DFT results

AuIn3 (Pmm2, orthorhombic)
functional: LDA
V/N: 22 Å³ per atom